Simulation summary

Calculations on Pd3CoPtNi7 (space group Pmm2) with vdW-DF-cx yield a magnetization M of 0.7 μ_B/atom. Calculations on FeTi2BiO6 (space group I4mm) with WC yield a magnetization M of 0.4 μ_B/atom.